DFT results

r2SCAN+U gives BaCuNiF7 (C2) a hole mass (at 3° from the normal to the bc plane) of 10 m_e and a hole mass (along b) of 26 m_e.
r2SCAN meta-GGA predicts that tetragonal Rh-Zn-Al compound Rh5Zn2Al (I4/mmm) has a quadrupole coupling size (Al) of 1.59 MHz and a highest NQR line (Al) of 0.476 MHz.